crystal; system; functional; remark; energy change on moving the solute from a substitutional site in bulk RhAl to the segregation site [eV]
Σ3 (112)[1-10] symmetric tilt CSL boundary in CsCl-type RhAl with Rh substituted by Ag; substituted for Rh where the boundary is most open, one solute atom per 0.87 nm² of grain boundary; r2SCAN; not checked against measurements; -0.65